First-principles data

Task: estimate the r2SCAN ΔSCF on r2SCAN+rVV10 geometries result for a C atom (in CH2; bonded to 2 H, and to F and Al of the surface) of reacted CH2 (turned into CH2F (with F from the slab, on Al)) on fluorinated α-Al2O3(0001), with 15.3 bridging F per nm² (coverage 0.73 per nm²) (remark: not checked against measurements; other products may be lower).
Answer: XPS chemical shift of C 1s vs. C bonded to 4 H in CH4(g) 0.95 eV, C 1s initial-state shift vs. C bound to 4 H in CH4(g) 2.70 eV and screening term in ΔE_B(C 1s) relative to C bound to 4 H in CH4(g) -1.75 eV

Q: What does DD-r2SCAN give for substitutional Mo on the Ga site (MoGa) in monoclinic gallium oxide (Ga site, CN = 6 (O), d_avg = 2.00 Å, M = 0 μB (q = +3), 1 μB (q = +2), metastable at q = +3) (remark: the host also self-traps holes; such values missed their lab check)?
A: The vertical transition energy for radiative hole capture, initial charge state +2 is 0.47 eV and the optical ionization energy (vertical) for hole detrapping from charge +3 is 2.82 eV.

Q: What does LAK on r2SCAN geometries give for InAlP2 (P-4m2) with Mg on 6.25% of the In sites (6.8×10²⁰ cm⁻³) (ordered alloy, periodic array of neutral dopants, at the undoped r2SCAN lattice, no spin-orbit coupling) (remark: not checked against measurements)?
A: The energy of the conduction valley at 0.21 along Γ→Z above the CBM, undoped host is 0.137 eV, the shift on doping of the conduction valley located 0.21 of the way from Γ to Z relative to the conduction band minimum is -0.011 eV, the E_R − E_c in the undoped host is 0.323 eV and the doping-induced change in the energy of the R-point electron valley above the conduction band edge is 0.018 eV.

Task: estimate the LAK on r2SCAN geometries result for an O atom (bonded to 3 In and 1 Zn; to 3 In and 2 Zn without the defect; 2.13 Å from the defect) at interstitial H (charge -1; as a hydroxyl; nearest metals Zn at 2.4 Å, In at 2.5 Å, Zn at 2.6 Å, In at 2.7 Å and Zn at 2.7 Å) in amorphous In-Zn-O with In:Zn = 1:2 (remark: such values missed their lab check; a learned potential made the glass; it may ionize in a larger cell; metals trap two of the electrons, and in HSE06 such forms are almost never as stable as charge +1; the sign means little, as η is near 1).
Answer: ¹⁷O C_Q -1.92 MHz

Task: estimate the rev-vdW-DF2//r2SCAN+rVV10 result for the etch step (*N)3Si(OH) + H2O(g) + H2O(g) → (*N)2Si(OH)2 + *NH + H2O(g) (H2O breaking the Si-N back bond, with a second H2O as the proton's relay) on amorphous Si3N4 surface terminated with 4.3 NH2 and 4.3 NH per nm² (at the Si atom initially bonded to one O (1.65 Å) and three N (1.74, 1.75, 1.77 Å), 1.75 Å bond cleaved, 1.16 nm² surface cell) (remark: r2SCAN+rVV10 missed its lab check on barriers; a lower path may exist; its edge-sharing tetrahedra may be unusually reactive; one patch of a glass that a learned potential made; one site of one small amorphous model; the surface is metastable, as it has a lower form).
Answer: activation energy from the adsorbed state 2.70 eV, energy of the transition state with respect to the infinitely separated reactants 1.52 eV and ΔE‡_rev (adsorbed products → TS) 2.54 eV

Q: What does PBEsol ΔSCF on r2SCAN+rVV10 geometries give for an Al atom (in CH3AlCl; bonded to C and Cl, and to Ge of the surface) of reacted AlMe2Cl (split into CH3AlCl (on Ge and Si) and CH3 (on Si)) on clean Si0.5Ge0.5(100)-p(2×2) with buckled dimers (0.82 nm⁻² coverage) (remark: not checked against measurements; one random arrangement of the alloy; other products may be lower)?
A: The chemical shift of the aluminum 2p3/2 binding energy relative to aluminum bound to 2 C and Cl in vapour-phase dimethylaluminium chloride is -1.35 eV.

Task: estimate the transition-state theory with Eckart tunneling on PBE0-D3(BJ)//ωB97X-D3(BJ) result for Sn(N(CH3)2)4(g) + N2H4(g) → Sn(N(CH3)2)3(NH2NH)(g) + HN(CH3)2(g) (remark: the same calculation in ωB97M-V missed its lab check on rates).
Answer: log₁₀[k_∞(100 °C)/(cm³ molec⁻¹ s⁻¹)] -18.1, log₁₀[k_∞(200 °C)/(cm³ molec⁻¹ s⁻¹)] -17.4, log₁₀[k_∞(300 °C)/(cm³ molec⁻¹ s⁻¹)] -16.8 and log₁₀[k_∞(400 °C)/(cm³ molec⁻¹ s⁻¹)] -16.4

Task: estimate the HSE06 on r2SCAN geometries result for an interstitial Mn atom in fluorinated silicate glass (SiOF) containing 7% F (averaged over the lowest-energy site in each cell) (remark: not checked against measurements; the glass is a bond-switching model).
Answer: (2+/1+) charge transition level above the VBM 4.03 eV and (1+/0) charge transition level above the VBM 4.26 eV

Task: estimate the HSE06 hybrid DFT result for the Ba-Ba pair (BaHf–BaHf) in monoclinic hafnium oxide (P21/c) (charge -1, spin 1/2, about C1 symmetry, nucleus: Hf with 7 O at 2.03 to 2.23 Å, 6.57 Å from the atom with the most spin) (remark: this charge is never the stable one).
Answer: spin density integrated over the atom's Voronoi cell 0.000 electrons

Task: estimate the r2SCAN on r2SCAN+rVV10 geometries result for a surface O atom (bonded to Ga, and to Si of the adsorbate; 0.9 Å below the adsorbate-free surface's top heavy atom) beside the adsorbed product of the step O-Si(OEt)3* + H2O → O-Si(OH)(OEt)2* + EtOH (earlier: Si(OEt)4 binds at O-H and loses OEt as EtOH) on am-InGaZnO4 with a surface OH concentration of 6.9 per nm² (0.86 nm⁻² coverage) (remark: one small patch, and a learned potential made the glass; the surface is metastable, as it has a lower form; the product may have lower forms).
Answer: ground-state q_Bader(O) -1.49 e and Bader charge on O in the core-hole state, including the charge of the hole -0.85 e

Task: estimate the rev-vdW-DF2 result for SiH3SiH2* on Si-precovered Rh(211), 3.7 Si nm⁻² (in-plane cell area 1.07 nm²) (remark: a bond is so stretched that an adsorbate may be little more than its pieces; a pose with a barely broken bond is lower; an adsorbed state may be short-lived).
Answer: shortest Si–Rh bond length between adsorbate and surface 2.29 Å, shortest H–Rh bond length between adsorbate and surface 1.64 Å, longest Si–H bond in the adsorbed species 1.86 Å and Si-Si bond length of the adsorbed species 2.35 Å

Q: What does harmonic transition-state theory on rev-vdW-DF2 give for the reaction Ti(CH3)Cl3* → Ti(CH3)Cl2* + Cl* on Si-terminated C54-TiSi2(111) precovered with 5.9 I per nm² (1.36 nm² cell) (remark: this method missed its lab check on clean surfaces' barriers; the layer has a lower arrangement that the search missed; any barrier to entering the layer is left out; may be too fast, as any rise to the separated fragments isn't counted)?
A: The log10(s_r) at 300 °C, with s_r the reactive sticking coefficient without blocking by the layer is -4.5.